DFT results

InAg4Sc5 [P4/mmm], +0.75% biaxial strain in the (001) plane / vdW-DF3-opt1 / mean atomic volume: 20 Å^3/atom
Fe3Pt2PdNi6 [Pmm2] / EAM (force field) / mean atomic volume: 12 Å^3/atom